Simulation summary

Cu2Pd3Sr (space group P6/mmm) by DFT-r2SCAN → imaginary part of the dielectric constant due to interband transitions at 0.5 eV 15, imaginary part of the dielectric constant due to interband transitions at 0.75 eV 9.7, imaginary part of the dielectric constant due to interband transitions at 1 eV 25, imaginary part of the dielectric constant due to interband transitions at 1.25 eV 36, imaginary part of the dielectric constant due to interband transitions at 1.5 eV 27, imaginary part of the dielectric constant due to interband transitions at 2 eV 21
Ta2PdSe4S2 (space group C2/m) by r2SCAN+rVV10 → Pd-4d N(E_F) per eV per Pd atom 0.066, Ta-5d N(E_F) per eV per Ta atom 0.32, Se-4p N(E_F) per eV per Se atom 0.068, S-3p N(E_F) per eV per S atom 0.064
PdLa5 (space group Cmmm) by DFT-r2SCAN → cell volume per atom 33 Å³/atom
BeRaSiO4 (space group Cm) by DFT-r2SCAN → Ra-site V_zz 11.1 ×10²¹ V/m², asymmetry parameter of the electric field gradient at Ra 0.40, Be-site V_zz 0.024 ×10²¹ V/m², asymmetry parameter of the electric field gradient at Be 0.65, Be NQCC (absolute value) 0.031 MHz, Be NQR frequency ν_NQR (highest line) 0.016 MHz
FeCm3O6 (space group Cmc2_1) by r2SCAN+U → electron effective mass along a 17 m0, c-axis electron effective mass 26 m0
PtNi2Sc8 (space group C2/m) by DFT-r2SCAN → Bader partial charge averaged over Sc sites 1.24 e, Bader partial charge averaged over Ni sites -3.16 e, Bader partial charge averaged over Pt sites -3.61 e
MnSn2S3 (space group Pnma) by r2SCAN+rVV10 → nearest-neighbour bond length d(Mn–S) 2.38 Å, nearest-neighbour bond length d(Sn–S) 2.65 Å
Y8CAs3Se3 (space group R-3m) by r2SCAN+rVV10 → heat of formation -1.6 eV atom⁻¹